Simulation summary

At the r2SCAN+U level, CuSiO3 in Pnma shows a bulk modulus of 160 GPa.
According to r2SCANh, Ga5As3S3 in Pmm2 has a formation energy of -0.62 eV/atom.
According to r2SCAN+rVV10, K2LiTaSe2S2 in Fmm2 has a static dielectric constant of 7.6.
At the r2SCAN+rVV10 level, Ag3TaTe4 in P-43m (temperature: 300) shows a lattice thermal conductivity in its best direction at 300 K by the Boltzmann equation in r2SCAN of 2.23 W/(m K), a mean lattice thermal conductivity with one isotope of each element at 300 K by the Boltzmann equation in r2SCAN of 2.24 W/(m K), a share of the heat-carrying phonons' scattering that is by four-phonon collisions at 300 K by the Boltzmann equation in r2SCAN of 33.3 %, a free path beyond which half of the heat is carried at 300 K by the Boltzmann equation in r2SCAN of 87.1 nm, a lattice thermal conductivity along a at 300 K by the Boltzmann equation in r2SCAN of 2.23 W/(m K) and a lattice thermal conductivity along b at 300 K by the Boltzmann equation in r2SCAN of 2.23 W/(m K).